Simulation summary

Within PET-MAD-S 1.6+D3(BJ) (machine-learned potential), monoclinic ordered Rb0.5K0.5O [C2/c, monoclinic] (+2.25% [001] uniaxial strain) is found to have an energy difference ΔE with respect to the unstrained lattice of 0.725 meV/atom and an applied uniaxial stress (σ > 0 for tension) of 0.499 GPa.
Within PET-MAD-S 1.6 (machine-learned potential), orthorhombic Ta3P5 [Cmcm, orthorhombic] ((010) biaxial strain, ε = -1.5%) is found to have an energy difference ΔE with respect to the unstrained lattice of 3.617 meV/atom and an average of the two in-plane principal stresses (tension taken as positive) of -1.688 GPa.
Within PET-MAD-S 1.6+D3(BJ) (machine-learned potential), trigonal RuHfI6 [P-31m, trigonal] ((0001) biaxial strain, ε = +1.5%) is found to have an energy difference ΔE with respect to the unstrained lattice of 1.488 meV/atom and an average of the two in-plane principal stresses (tension taken as positive) of 0.430 GPa.
zinc-blende HgSe [F-43m] (-1.5% uniaxial strain along [111], other dimensions held) was studied in r2SCAN+rVV10, where its energy difference ΔE with respect to the unstrained lattice equals 1.669 meV/atom and its applied uniaxial stress (σ > 0 for tension) equals -1.191 GPa.
Within GGA-PBEsol, tetragonal InFrO2 [I-42d, tetragonal] (-1% [100] uniaxial strain) is found to have an energy difference ΔE with respect to the unstrained lattice of 0.434 meV/atom and an applied uniaxial stress (σ > 0 for tension) of -0.620 GPa.
Within HSE12s, B20 cobalt monosilicide [P213, cubic] (+2.4% [110] uniaxial strain, lateral dimensions fixed) is found to have an energy difference ΔE with respect to the unstrained lattice of 7.061 meV/atom and an applied uniaxial stress (σ > 0 for tension) of 9.235 GPa.
HfZrSnSe6 [P312] (-0.5% biaxial strain in the (0001) plane) was studied in r2SCAN+D3(BJ), where its energy difference ΔE with respect to the unstrained lattice equals 0.531 meV/atom and its average of the two in-plane principal stresses (tension taken as positive) equals -0.666 GPa.
Ag2O3 [Fdd2] (-1.5% uniaxial strain along [001]) was studied in SevenNet-l3i5+D3(BJ) (machine-learned potential), where its energy difference ΔE with respect to the unstrained lattice equals 0.393 meV/atom and its applied uniaxial stress (σ > 0 for tension) equals -0.682 GPa.
monoclinic La4S2TeSeH4 [C2/m, monoclinic] ((010) biaxial strain, ε = +1.5%) was studied in r²SCAN, where its energy difference ΔE with respect to the unstrained lattice equals 4.112 meV/atom and its average of the two in-plane principal stresses (tension taken as positive) equals 2.168 GPa.
1T-HfSe2 [P-3m1] (+3.6% shear strain between [1-100] and [11-20]) was studied in PET-MAD-S 1.6+D3(BJ) (machine-learned potential), where its energy difference ΔE with respect to the unstrained lattice equals 4.820 meV/atom and its shear component of the stress tensor equals 1.697 GPa.
hexagonal NbYN2 [P63/mmc, hexagonal] ((0001) biaxial strain, ε = +3%) was studied in mBEEF, where its energy difference ΔE with respect to the unstrained lattice equals 32.83 meV/atom and its average of the two in-plane principal stresses (tension taken as positive) equals 14.37 GPa.
Within r²SCAN, tetragonal SnAg2MgSe4 [P-42m, tetragonal] (-3% [001] uniaxial strain) is found to have an energy difference ΔE with respect to the unstrained lattice of 1.951 meV/atom and an applied uniaxial stress (σ > 0 for tension) of -0.740 GPa.
Within GGA-PBEsol, rhombohedral zinc cyanamide [R-3m, rhombohedral] ((11-20) biaxial strain, ε = -2.4%) is found to have an energy difference ΔE with respect to the unstrained lattice of 12.07 meV/atom and an average of the two in-plane principal stresses (tension taken as positive) of -7.326 GPa.
2H delafossite silver aluminate ((0001) biaxial strain, ε = +1%) was studied in OFR2, where its energy difference ΔE with respect to the unstrained lattice equals 2.316 meV/atom and its average of the two in-plane principal stresses (tension taken as positive) equals 3.516 GPa.
Within r²SCAN, cubic AlCoVLi [F-43m, cubic] (+2.4% biaxial (001) strain at constant perpendicular cell length) is found to have an energy difference ΔE with respect to the unstrained lattice of 14.21 meV/atom and an average of the two in-plane principal stresses (tension taken as positive) of 7.664 GPa.
Within r²SCAN, rhombohedral Zn3Cd4S6Se [R3m, rhombohedral] ((0001) biaxial strain, ε = +1%) is found to have an energy difference ΔE with respect to the unstrained lattice of 1.555 meV/atom and an average of the two in-plane principal stresses (tension taken as positive) of 1.058 GPa.
YCrF6 [R-3] (-4.5% biaxial strain in the (0001) plane) was studied in PET-OMat-S (machine-learned potential), where its energy difference ΔE with respect to the unstrained lattice equals 3.457 meV/atom and its average of the two in-plane principal stresses (tension taken as positive) equals -0.617 GPa.
Within Tersoff (force field), GaN [R3m] (+1.6% biaxial strain in the (0001) plane, other dimensions held) is found to have an energy difference ΔE with respect to the unstrained lattice of 8.785 meV/atom and an average of the two in-plane principal stresses (tension taken as positive) of 7.466 GPa.
orthorhombic ordered Hg0.75Zn0.25Se0.25Te0.75 [Pmm2, orthorhombic] ((001) biaxial strain, ε = +2.4%) was studied in Stillinger-Weber (force field), where its energy difference ΔE with respect to the unstrained lattice equals 6.277 meV/atom and its average of the two in-plane principal stresses (tension taken as positive) equals 1.334 GPa.
Within r²SCAN, triclinic Cu2TlCsBr3Cl [P1, triclinic] ((001) biaxial strain, ε = +1.2%) is found to have an energy difference ΔE with respect to the unstrained lattice of 0.473 meV/atom and an average of the two in-plane principal stresses (tension taken as positive) of 0.176 GPa.
wurtzite cadmium sulfide [P63mc, hexagonal] (-2% [0001] uniaxial strain) was studied in GGA-PBEsol, where its energy difference ΔE with respect to the unstrained lattice equals 1.971 meV/atom and its applied uniaxial stress (σ > 0 for tension) equals -1.263 GPa.
4H-SnS2 [P63mc] (-3.6% uniaxial strain along [11-20]) was studied in r2SCAN+D3(BJ), where its energy difference ΔE with respect to the unstrained lattice equals 13.01 meV/atom and its applied uniaxial stress (σ > 0 for tension) equals -5.154 GPa.
trigonal CrMo2S2Se4 [P3m1, trigonal] ((0001) biaxial strain, ε = -2%) was studied in r2SCAN+rVV10 (remark: not the ground state; doubtful), where its energy difference ΔE with respect to the unstrained lattice equals 11.36 meV/atom and its average of the two in-plane principal stresses (tension taken as positive) equals -4.806 GPa.
Within rev-vdW-DF2, TeS2 [R-3m] (+2.4% uniaxial strain along [11-20]) is found to have an energy difference ΔE with respect to the unstrained lattice of 3.296 meV/atom and an applied uniaxial stress (σ > 0 for tension) of 1.755 GPa.